r²SCAN gives LuNiSi3 (Cmmm) a longitudinal speed of sound of 6.18 km/s.